Computed values

Crystal; Case; Method; Remark; Result
amorphous SiO2 surface with an OH density of 4.1 nm⁻²; "dicarbonyl(cyclopentadienyl)cobalt adsorbed on a full inhibitor layer of bis(dimethylamino)dimethylsilane (bound by SiMe2(NMe2)2 + H* → SiC4H12N* + C2H7N; 2.1 per nm²), supercell area of 1.45 nm²"; rev-vdW-DF2//r2SCAN+rVV10; "not checked against measurements; one patch of a glass that a learned potential made; the slab has a lower form"; molecular adsorption energy (negative if bound) -0.60 eV
H/Ru(0001) (θ = 1 ML, fcc hollows); reaction MoOCl4 → MoCl4* + O*, supercell area of 1.01 nm²; RPBE//r2SCAN+rVV10; not checked against measurements; reaction energy (from the separated reactants to the adsorbed products, with the surface annealed) 1.95 eV
W(110), with half a layer of O in threefold hollows (2×1); "reaction Ru(EtCp)2 → C14H17Ru* + H* (by C-H scission, on the surface's metal atoms; Ru(EtCp)2 = bis(ethylcyclopentadienyl)ruthenium) at a full inhibitor layer of butanethiol (bound by BuSH → C4H9S* + ½ H2; 5.3 per nm²), 1.70 nm² cell, gas at 10 Pa"; transition-state theory on rev-vdW-DF2//r2SCAN+rVV10; "not checked against measurements; from a constrained structure, not a true saddle; the final products' energy is unknown; with estimated vibrations"; "log10 of the net rate per site in s⁻¹, ignoring competing reactions (150 °C) -76.0; log10 of the net rate per site in s⁻¹, ignoring competing reactions (250 °C) -61.7; log10 of the net rate per site in s⁻¹, ignoring competing reactions (350 °C) -51.9"
amorphous WO3 with 4.1 OH per nm² (a model of tungsten's native oxide), carrying the product of O-H* + Ru(tmm)(CO)3 → O-Ru(CO)3(tmm·H)*; reaction Ru(CO)3(tmm·H)* + H2 → RuH(CO)3* + tmm·H2, 1.46 nm² cell; ωB97M-V//r2SCAN+rVV10; "not checked against measurements; a higher saddle may lie on the way; an approximate top, which may be no true saddle; one patch of a glass that a learned potential made"; "activation barrier (from the adsorbed state) 1.41 eV; transition-state energy (relative to the separated reactants) 1.32 eV"
amorphous Al2O3 bearing 7.2 fluorine atoms per square nanometer; "reaction F* + HfCl4 → Cl* + HfFCl3 at a full inhibitor layer of (dimethylamino)trimethylsilane (bound by SiMe3(NMe2) → SiMe3(NMe2)*; 0.9 per nm²), supercell area of 1.11 nm²"; optB88-vdW//r2SCAN+rVV10; "not checked against measurements; from a constrained structure, not a true saddle; one patch of a glass that a learned potential made; the slab has a lower form"; "transition-state energy (relative to the separated reactants) -0.75 eV; activation barrier (from the adsorbed state) 0.66 eV; shift of the transition-state energy by the inhibitor (inhibited less uninhibited surface, each at its best site) -0.05 eV"
hydroxyl-covered wurtzite ZnO(0001) (bridging OH coverage 5.6 nm⁻²); "reaction C6H6N* + H* → aniline at a full inhibitor layer of aniline (bound by aniline + OH* → C6H6N* + H2O; 4.9 per nm²), supercell area of 1.44 nm²"; HSE06-D3(BJ)//r2SCAN+rVV10; "r2SCAN+rVV10 missed its lab check on layers' densities and losses; the initial surface has a lower form; the polar slab has an unscreened field"; "activation barrier 1.94 eV; reaction energy (to the adsorbed products) 1.11 eV; reaction energy (to the separated products) 2.04 eV"
amorphous HfO2 surface with an OH density of 6.7 nm⁻²; "reaction C6H4N3* + H2O → benzotriazole + OH* at a full inhibitor layer of benzotriazole (bound by benzotriazole + OH* → C6H4N3* + H2O; 4.2 per nm²), supercell area of 1.19 nm²"; r2SCAN+rVV10; one patch of a glass that a learned potential made; zero-point correction to the transition-state energy (relative to the separated reactants) 0.02 eV
pristine TiN(100); "reaction Ru(tmm)(CO)3 → Ru(tmm)(CO)2* + CO* (Ru(tmm)(CO)3 = tricarbonyl(trimethylenemethane)ruthenium) at a full inhibitor layer of imidazole (bound by imidazole → C3H3N2* + ½ H2; 3.9 per nm²), less one molecule per cell,, cell footprint 1.78 nm², gas pressure set to 10 Pa"; transition-state theory on r2SCAN+rVV10; "not checked against measurements; from a constrained structure, not a true saddle; the inhibitors move aside, over an unknown barrier; the top may be a constrained point on the way into the layer; with estimated vibrations"; "Arrhenius activation energy of the reaction from the adsorbed state (250 °C) 1.03 eV; log10 of the prefactor of the reaction from the adsorbed state in s⁻¹ (250 °C) 13.1; log10 of the rate constant of the reaction from the adsorbed state in s⁻¹ (250 °C) 3.2; log10 of the reverse rate constant in s⁻¹ (250 °C) 3.1; log10 of the forward rate per site in s⁻¹, ignoring the reverse reaction (250 °C) 0.5"
bare Cu(111) surface; "reaction CoCp(CO)2 → Co(C5H5)(CO)* + CO* (CoCp(CO)2 = dicarbonyl(cyclopentadienyl)cobalt) at a full inhibitor layer of acetylacetone (enol) (bound by Hacac → C5H7O2* + ½ H2; 2.7 per nm²), less one molecule per cell,, cell footprint 1.48 nm², gas pressure set to 10 Pa"; transition-state theory on rev-vdW-DF2//r2SCAN+rVV10; "not checked against measurements; an unconfirmed saddle; the inhibitors move aside, over an unknown barrier; with estimated vibrations"; "Arrhenius activation energy of the reaction from the adsorbed state (250 °C) 0.30 eV; log10 of the rate constant of the reaction from the adsorbed state in s⁻¹ (250 °C) 10.2; log10 of the reverse rate constant in s⁻¹ (250 °C) 9.6; log10 of the forward rate per site in s⁻¹, ignoring the reverse reaction (250 °C) 4.2"
clean CoSi2(111) terminated by a Si-Co-Si trilayer; "reaction MoO2Cl2 → MoO2Cl* + Cl* at a full inhibitor layer of butanethiol (bound by BuSH → C4H9S* + H*; 3.6 per nm²), less one molecule per cell,, cell footprint 1.10 nm², gas pressure set to 10 Pa"; transition-state theory on optB88-vdW//r2SCAN+rVV10; "not checked against measurements; with estimated vibrations"; "Arrhenius activation energy of the reaction from the adsorbed state (400 °C) 0.39 eV; log10 of the rate constant of the reaction from the adsorbed state in s⁻¹ (400 °C) 10.3; log10 of the reverse rate constant in s⁻¹ (400 °C) 12.2; log10 of the forward rate per site in s⁻¹, ignoring the reverse reaction (400 °C) 4.2"
pristine TiC(100); "reaction [C4H9S]* + Ru(tmm)(CO)3 → [C4H9S]Ru(tmm)(CO)2* + CO (Ru(tmm)(CO)3 = tricarbonyl(trimethylenemethane)ruthenium) at a full inhibitor layer of butanethiol (bound by BuSH → C4H9S* + H*; 2.5 per nm²), supercell area of 1.21 nm²"; r2SCAN+rVV10; "not checked against measurements; a spectator ligand has slipped on or left its metal; from a constrained structure, not a true saddle"; "transition-state energy (relative to the separated reactants) 1.17 eV; activation barrier (from the adsorbed state) 1.80 eV"
Si(100)-(2×1):H with one H per dimer atom; reaction MoO2(acac)2 → MoC10H14O5* + O* (MoO2(acac)2 = bis(acetylacetonato)dioxomolybdenum), cell footprint 2.36 nm², gas pressure set to 10 Pa; transition-state theory on rev-vdW-DF2//r2SCAN+rVV10; this method missed its lab check on sticking probabilities; "Arrhenius activation energy of the reaction from the adsorbed state (250 °C) 0.55 eV; log10 of the rate constant of the reaction from the adsorbed state in s⁻¹ (250 °C) 6.2; log10 of the forward rate per site in s⁻¹, ignoring the reverse reaction (250 °C) -1.3"
hydroxylated m-ZrO2(-111) slab carrying 4.5 bridging OH per nm²; reaction O-H* + Ru(EtCp)(dmpd) → O-Ru(dmpd)* + EtCpH (Ru(EtCp)(dmpd) = (2,4-dimethylpentadienyl)(ethylcyclopentadienyl)ruthenium), cell footprint 1.33 nm², gas pressure set to 10 Pa; transition-state theory on optB88-vdW//r2SCAN+rVV10; "r2SCAN+rVV10 missed its lab check on sticking probabilities; crowded by its periodic images"; log10 of the rate constant of the reaction from the adsorbed state in s⁻¹ (250 °C) -0.8
AlN(0001), with NH2 on three in four of the top Al atoms and NH3 on the rest, carrying the product of N-H* + MoO2(acac)2 → N-MoO(OH)(acac)2*; reaction MoO(OH)(acac)2* + H2 → MoHO(OH)(acac)* + Hacac, supercell area of 1.00 nm²; HSE06-D3(BJ)//r2SCAN+rVV10; "not checked against measurements; the polar slab has an unscreened field; the precursor's own reaction is doubtful"; "reaction energy (from the separated reactants to the adsorbed products) -0.25 eV; reaction energy (from the separated reactants to the separated products) 0.66 eV; desorption energy of the gaseous product 0.90 eV"
OH-terminated hexagonal La2O3(0001) at a coverage of 10.0 OH nm⁻²; "reaction [C6H5N]H* + Hf(NMe2)4 → [C6H5N]Hf(NMe2)3* + HNMe2 (Hf(NMe2)4 = tetrakis(dimethylamido)hafnium) at a full inhibitor layer of aniline (bound by aniline + OH* → C6H6N* + H2O; 3.3 per nm²), supercell area of 1.20 nm²"; HSE06-D3(BJ)//r2SCAN+rVV10; "not checked against measurements; other bonds change too; the slab has a lower form; the surface has many forms, and lower ones may exist"; "reaction energy (from the separated reactants to the adsorbed products) 0.93 eV; reaction energy (from the separated reactants to the separated products) 0.56 eV"
bare Mo(110) surface; inhibitor layer of iodoethane (bound by EtI → C2H5* + I*), supercell area of 1.54 nm²; r2SCAN+rVV10; this method missed its lab check on layers' densities and losses; saturation coverage (until sites run out or further molecules gain over 1.8 eV less than the first) 2.6 molecules per nm²
amorphous InGaZnO4 with 6.9 OH per nm²; reaction O-H* + Hf(NEtMe)4 → O-Hf(NEtMe)3* + HNEtMe (Hf(NEtMe)4 = tetrakis(ethylmethylamido)hafnium), 2.33 nm² cell, gas at 10 Pa; transition-state theory on rev-vdW-DF2//r2SCAN+rVV10; "not checked against measurements; one patch of a glass that a learned potential made; other bonds change too; the slab has a lower form"; "Arrhenius activation energy of desorption of the gaseous product (250 °C) 0.81 eV; log10 of the rate constant of desorption of the gaseous product in s⁻¹ (250 °C) 10.4"
distorted bare cubic TaN(100) surface; "reaction Si(nPr)(OMe)3 → C6H15O3Si* + H* (by C-H scission, with the H going to the surface's N; Si(nPr)(OMe)3 = trimethoxy(propyl)silane), cell footprint 1.54 nm², gas pressure set to 10 Pa"; transition-state theory on rev-vdW-DF2//r2SCAN+rVV10; "this method missed its lab check on sticking probabilities; a structure isn't fully relaxed; its electronic state is in doubt; the ideal slab's distortion is peculiar to this cell; with estimated vibrations"; log10 of the rate constant of the reaction from the adsorbed state in s⁻¹ (250 °C) -2.7
disordered RuO2 layer on Ru(0001), with 3.8 OH per nm² (a model of ruthenium's native oxide); "reaction [C4H9S]* + MoCl5 → Cl* + [C4H9S]MoCl4 at a full inhibitor layer of butanethiol (bound by BuSH + OH* → C4H9S* + H2O; 3.8 per nm²), cell footprint 1.57 nm², gas pressure set to 10 Pa"; transition-state theory on rev-vdW-DF2//r2SCAN+rVV10; "not checked against measurements; an unconfirmed saddle; its electronic state is in doubt; one patch of a glass that a learned potential made; with estimated vibrations"; "log10 of the reverse rate constant in s⁻¹ (400 °C) 9.8; log10 of the reaction probability per collision (400 °C) -1.1"
bare Pt(111) surface; "H2 adsorbed on a full inhibitor layer of acetic acid (bound by AcOH → C2H3O2* + ½ H2; 7.2 per nm²), supercell area of 1.67 nm²"; r2SCAN+rVV10; a bond of the adsorbed molecule is much longer than in the gas; "change in the cell's dipole moment on adsorption (positive if its positive end points outward) 0.03 e Å; change in work function on adsorption -0.04 eV; zero-point correction to the adsorption energy 0.13 eV; harmonic entropy of adsorption (250 °C, 1 bar) -123 J/(mol K)"
amorphous TiO2 carrying chemisorbed O-Mo(PhEt)(PhEt·H)* (from Mo(PhEt)2 + O-H*, H added to one PhEt), 4.1 OH per nm²; reaction Mo(PhEt)(PhEt·H)* + H2 → MoH(PhEt)* + PhEt·H2, cell footprint 1.46 nm², gas pressure set to 10 Pa; transition-state theory on HSE06-D3(BJ)//r2SCAN+rVV10; "not checked against measurements; a lower path may exist; one patch of a glass that a learned potential made; other bonds change too; the precursor's own reaction is doubtful"; "Arrhenius activation energy of the reaction from the adsorbed state (250 °C) 0.82 eV; log10 of the rate constant of the reaction from the adsorbed state in s⁻¹ (250 °C) 2.8; log10 of the reverse rate constant in s⁻¹ (250 °C) 11.8; log10 of the reaction probability per collision (250 °C) -10.5"